{"compound": "GaMoO₄", "space_group": "I4₁md, no. 109", "method": "r2SCAN+U", "incompressibility [GPa]": 221}
{"compound": "WMoCr", "space_group": "P3m1", "method": "DFT (r2SCAN)", "incompressibility [GPa]": 267}
{"compound": "RbMoO2(AsO4)", "space_group": "Fddd", "method": "DFT (r2SCAN)", "incompressibility [GPa]": 40}
{"compound": "Mg₂GeS₄", "space_group": "I-42m, no. 121", "method": "DFT (r2SCAN)", "incompressibility [GPa]": 36}
{"compound": "AgAu₅Ga₂", "space_group": "Immm, no. 71", "method": "DFT (r2SCAN)", "incompressibility [GPa]": 115}
{"compound": "CaPt5", "space_group": "P6/mmm", "method": "DFT (r2SCAN)", "incompressibility [GPa]": 186}
{"compound": "Ba₂MnP₂", "space_group": "Ibam, no. 72", "method": "r2SCAN+rVV10", "incompressibility [GPa]": 45}
{"compound": "LiSb₃O₈", "space_group": "P2₁/c, no. 14", "method": "DFT (r2SCAN)", "incompressibility [GPa]": 152}